Calculated properties

ZnMgCa2N (No. 123) | PET-MAD-S 1.6 (machine-learned potential) | θD from the mean sound velocity 419.7 K
Al3Ni3Fe2 (No. 38) | EAM (force field) | θD from the mean sound velocity 398.7 K
WTa2HfC4 (No. 10) | MACE-MPA-0 (machine-learned potential) | θD from the mean sound velocity 554.9 K
FrNa2Li2CuP2 (C2/m) | PET-MAD-S 1.6 (machine-learned potential) | θD from the mean sound velocity 195.9 K
Cu2NiSi (No. 119) | DFT (PBEsol) | θD from the mean sound velocity 400.4 K
Ga3Co4CaSrB (No. 5) | MACE-MPA-0 (machine-learned potential) | θD from the mean sound velocity 278.6 K
Ni3Ge4 (No. 12) | DFT (PBEsol) | θD from the mean sound velocity 382.8 K
MgHgGePbP4 (No. 82) | MACE-MPA-0 (machine-learned potential) | θD from the mean sound velocity 206.2 K
Sc6SbSe5 (No. 12) | DFT (PBEsol) | θD from the mean sound velocity 349.3 K
BiAgCuO3 (No. 7) | r2SCAN meta-GGA | θD from the mean sound velocity 252.0 K
ZnKRbSi (No. 38) | SevenNet-0+D3(BJ) (machine-learned potential) | θD from the mean sound velocity 155.5 K
Hf4TiMoSi4 (P4/m) | PET-OMat-S (machine-learned potential) | θD from the mean sound velocity 430.1 K
Fe3In4 (C2/m) | PET-OMat-S (machine-learned potential) | θD from the mean sound velocity 272.7 K
Sc3Zn4Sn2 (P-62m) | HSE06 hybrid DFT | θD from the mean sound velocity 369.0 K
Pb2Cd2PAs3 (No. 5) | BEEF-vdW | θD from the mean sound velocity 181.4 K
CoMnCrSi (No. 216) | DFT (PBEsol) (remark: doubtful) | θD from the mean sound velocity 564.9 K
SnLaMg (No. 69) | HSE06 hybrid DFT | θD from the mean sound velocity 278.6 K
Hg4Mg2S2TeSe3 (No. 1) | r2SCAN meta-GGA | θD from the mean sound velocity 170.7 K
AuMgBa2 (No. 160) | DFT (PBEsol) | θD from the mean sound velocity 89.51 K
Tl2LaAcSe4 (No. 10) | r2SCAN meta-GGA | θD from the mean sound velocity 174.8 K
Sr2SO5 (No. 5) | r2SCAN meta-GGA | θD from the mean sound velocity 272.9 K
KRb5Au2Br4 (C2/m) | r2SCAN meta-GGA | θD from the mean sound velocity 124.5 K
Al3B2P5 (No. 44) | r2SCAN meta-GGA | θD from the mean sound velocity 692.7 K
VCdO3 (No. 2) | rev-vdW-DF2 | θD from the mean sound velocity 246.9 K